Simulation summary

| compound | symmetry | case | functional | remark | result | experiment |
|---|---|---|---|---|---|---|
| SrNiZnAl2 | I4mm | on the lattice of SrPtZnAl2 | GGA-PBEsol | - | density of states within about 0.2 eV of the Fermi energy 0.630 states/eV per atom | - |
| LuCoH6 | R-3m | - | r²SCAN | - | theoretical direct gap Eg,dir 2.431 eV | - |
| ScZr3 | P-6m2 | - | r²SCAN | - | resistivity–mean free path product in the basal plane 17.35 10⁻¹⁶ Ω m²; ρλ product along [001] 31.95 10⁻¹⁶ Ω m² | - |
| Ge2Se3 | R-3 | - | r²SCAN+rVV10 | - | theoretical band gap 0.00 eV | Ge2Se3 (amorphous): optical gap 1.8 eV |
| Ba2Cu3 | R-3m | - | HSE | without LO-TO splitting | highest phonon wavenumber at q = 0 (without LO–TO splitting) 119 cm^-1 | - |
| Mo2SnS6 | P-3m1 | on the lattice of Hf2SnS6 | GGA-PBEsol | - | total magnetic moment per atom 0.00 μB per atom | - |
| KPN2 | Fd-3m | - | PET-MAD-S 1.6 (machine-learned potential) | - | polycrystalline longitudinal elastic wave velocity vl 10.22 km s⁻¹; transverse elastic wave velocity in the polycrystal 5.966 km s⁻¹; θD^el 843.4 K | - |
| SrPtGe2Si | I4mm | - | r²SCAN+rVV10 | - | density of states within about 0.2 eV of the Fermi energy 0.321 states/eV per atom | - |